Within HISS, a near-interface Si vacancy bearing 3 H atoms in the HfSiO4/Si(001) stack (depth 3.1 Å in the Si, upper (001) face against HfSiO4, interface 1) (remark: one site in one model; includes a wider rearrangement of the stack; the defect moves or rebonds away from this site; not checked against measurements) is found to have a −ΔE for the capture of 3 free H atoms, with q = 0 before and after capture of 7.75 eV, a −ΔE for the capture of 3 free H atoms, with q = -1 before and after capture of 8.17 eV, a dissociation energy into 3 free H atoms, Fermi level at the VBM of Si of 8.11 eV, a binding energy w.r.t. 3 gas-phase H atoms (positive when bound), mid-gap Fermi level of Si of 7.75 eV and an E_bind (positive = bound) referenced to 3 H atoms in vacuum, E_F = E_C of Si of 7.88 eV. Al-deficient site (V_Al) with 3 H added, close to the a-Al2O3/a-InGaZnO4 interface (1.8 Å into the a-Al2O3 from interface 1) was studied in HISS (remark: one site in one model; not checked against measurements), where its −ΔE for the capture of 3 free H atoms, with q = 0 before and after capture equals 15.76 eV, its energy released on binding 3 free H atoms, for E_F = E_VBM of amorphous InGaZnO4 equals 15.76 eV and its E_b relative to 3 free H atoms (positive if bound), E_F at midgap of a-InGaZnO4 equals 15.24 eV. a Si vacancy with added 3 H near the interface of SiO2 on 4H-SiC(11-20) (2.3 Å into the 4H-SiC from interface 1) was studied in HISS (remark: one site in one model; the defect moves or rebonds away from this site; not checked against measurements), where its −ΔE for the capture of 3 free H atoms, with q = -1 before and after capture equals 12.42 eV. Within HSE06, a near-interface Si vacancy bearing 3 H atoms in the HfO2/Si(001) stack (depth 3.1 Å in the Si, upper (001) face against HfO2, interface 1) (remark: one site in one model; includes a wider rearrangement of the stack; its rebonding leaves an atom further out short of a bond; not checked against measurements) is found to have a dissociation energy into 3 free H atoms, Fermi level at the VBM of Si of 7.25 eV and a binding energy w.r.t. 3 gas-phase H atoms (positive when bound), mid-gap Fermi level of Si of 8.10 eV.